DFT results

Task: estimate the r²SCAN result for a Ga atom (bonded to 4 O; to 5 O without the defect; 2.33 Å from the defect) at an O vacancy (charge +2; the missing O was bonded to 2 Ga and 2 Zn; nearest metals Ga at 2.1 Å, Zn at 2.2 Å, Zn at 2.3 Å, Ga at 2.3 Å and In at 3.4 Å) in InGaZnO4 quenched into the amorphous state at 3 K ps⁻¹ (remark: not checked against measurements; a learned potential made the glass; without the cell's charged background, about 0.2 eV higher per unit of positive charge; with the core hole its sign may differ).
Answer: Ga 1s binding energy shift without final-state effects, relative to the Ga average in the defect-free film 0.09 eV and Ga 1s binding energy shift in the initial-state approximation, relative to the same atom without the defect 0.42 eV